PSG with a cation fraction P/(P + Si) of 1/9 (model Si32P4O74), reaction P=O + HCl → P(Cl)-OH of one molecule with one P=O bond, at one 1.45 Å bond picked as typical, with the attacked P bonded to O at 1.45, O at 1.57, O at 1.57 and O at 1.58 Å, and the double bond's O to 1 P, in the product
functional: r2SCAN+rVV10
remark: the glass is a bond-switching model
interatomic distance of the attacked P from the double-bond O: 1.59 Å
distance between the attacked P and the Cl of the molecule: 2.22 Å
r(Cl_mol···H_transferred): 3.55 Å
distance from the double bond's O to the transferred H: 0.98 Å